Simulation summary

compound & system & functional & remark & d_TS(Al–O), reacting atoms [angstrom] & d_TS(C–Si), reacting atoms [angstrom] & d_TS(Al–C), reacting atoms [angstrom] & d_TS(O–Si), reacting atoms [angstrom] \\
\hline
OH-terminated amorphous SiO₂ (4.1 OH nm⁻²) & reaction [C2H3O2]* + AlMe2(OiPr) → Me* + [C2H3O2]AlMe(OiPr) (AlMe2(OiPr) = isopropoxodimethylaluminium) at a full inhibitor layer of acetic acid (bound by AcOH + OH* → C2H3O2* + H2O; 3.4 per nm²), less one molecule per cell,, 1.45 nm² cell & r2SCAN+rVV10 & an unconfirmed saddle; one patch of a glass that a learned potential made; the slab has a lower form & 2.94 & 2.61 & 2.00 & 1.74 \\